Calculated properties

A surface Hf atom (bonded to 6 O, and to F of the adsorbate; 0.9 Å below the adsorbate-free surface's top heavy atom; one of 3 alike) beside reacted F2 (split into 2 × F (on Hf)) on pristine monoclinic HfO2(-111) (coverage 0.76 per nm²) was studied in r2SCAN ΔSCF on r2SCAN+rVV10 geometries (remark: its lab check passed, but had no case like this; other products may be lower; less sure for a transition metal in a compound), where its core-level Hf 4f7/2 binding-energy shift (relative to the substrate's own line) equals -0.01 eV, its initial-state part of the Hf 4f7/2 shift (relative to the substrate's own line) equals -0.20 eV and its final-state (screening) part of the Hf 4f7/2 shift (relative to the substrate's own line) equals 0.19 eV.